Calculated properties

formula; symmetry; case; functional; WF [eV]
TaNiAl2; P4/mmm; (110) surface, 8.0 Å film; r2SCAN+rVV10; 4.47